Calculated properties

r²SCAN gives Y4C3 (I-43d) a volume per atom of 17.5 Å³ per atom. r²SCAN predicts that Na₂PdSe₂ (#36) has a volume per atom of 22.5 Å³ per atom. r²SCAN+rVV10 gives ZnNiSi₂O₆ (#15) a volume per atom of 10.6 Å³ per atom. r²SCAN+rVV10 predicts that La₁₆MgCu₁₅Sb₃₂ (#121) has a volume per atom of 24.9 Å³ per atom.